Calculated properties

tetragonal CoNSr (space group I4/mmm) by r²SCAN -> shear modulus 32 GPa, Young's modulus 83 GPa
monoclinic Rb₄S₅W (space group P2₁/m), start: HSE06 by derived from G0W0@HSE06 -> G₀W₀ quasiparticle gap opening relative to HSE06 1.06 eV
Sc2SnB2 (space group P-6m2), no spin by r²SCAN -> ρ_calc 5.10 g cm⁻³, cohesive energy (E_coh) 5.49 eV per atom, total density of states (TDOS) at E_F 0.607 per eV per atom
tetragonal Fe₂La₃N₇Nb₂P₂Sr₂ (space group I4/mmm) by r²SCAN -> V/N 17 Å^3/atom
monoclinic Al₂O₅Si (space group C2/m) by r²SCAN -> shear modulus 119 GPa, Young's modulus 300 GPa; vs measured: Al2O5Si (sillimanite, Pnma): shear modulus = 92.86 GPa (single crystal, isotropic average), Young's modulus = 236 GPa (single crystal, isotropic average)
monoclinic CuMoSi₂ (space group C2/c) by r²SCAN -> V/N 13 Å^3/atom
CuZnGaS3 (space group C2221), temperature: 300, carriers: electrons, doping: 19 by AMSET in r²SCAN with spin-orbit coupling -> AMSET electron drift mobility at room temperature 410 cm² V⁻¹ s⁻¹, n-type Seebeck coefficient S (10¹⁹ cm⁻³, 300 K, AMSET) -122 μV K⁻¹, peak n-type thermoelectric power factor S²σ at room temperature from AMSET 6.1 μW/(cm K²)
trigonal H₂Ni₁₀O₁₁ (space group P3̄m1) by r²SCAN+U+rVV10 -> formation enthalpy -1.2 eV per atom
triclinic AlNi₂W (space group P1̄) by r²SCAN -> formation enthalpy -0.3 eV per atom
monoclinic F₂Pd (space group P2₁/c), without spin polarization by r²SCAN -> ρ_calc 5.50 g cm⁻³, cohesive energy (E_coh) 3.31 eV per atom; vs measured: F2Pd (phase not stated): cohesive energy = 3.46 eV per atom (heats of formation); F2Pd (tetragonal, P42/mnm): density = 5.76 g/cm³ (298 K)
Sr5As2S2 (space group R-3m) by r²SCAN -> ρ_calc 3.84 g cm⁻³, formation energy ΔE_cp relative to the most competing phases 111 meV atom⁻¹, cohesive energy (E_coh) 4.02 eV per atom
tetragonal Mo₃Sn₂Ti (space group P4₂/mmc) by r²SCAN -> net magnetization 0.0 Bohr magnetons per atom
rhombohedral Ga₂SSb₂ (space group R3̄m) by HSE06 with spin-orbit coupling -> HSE06+SOC band gap 0.00 eV, signed inversion gap at the HSE06 level (positive if normal, negative if inverted) -0.65 eV
monoclinic Fe₃O₆Ti (space group C2/m) by r²SCAN+U -> formation enthalpy -2.0 eV per atom
triclinic La₂O₆PdSi (space group P1̄) by r²SCAN -> computed bandgap energy 1.6 eV
Ca3Ti2VN6 (space group P-1) by r²SCAN -> ρ_calc 3.71 g cm⁻³, formation energy ΔE_cp relative to the most competing phases 46 meV atom⁻¹, cohesive energy (E_coh) 5.62 eV per atom